With ωB97X-D3(BJ), we obtain for gaseous Fe(CO)4(NMe3) (name: tetracarbonyl(trimethylamine)iron) a largest C-Fe-N angle of 180 degrees.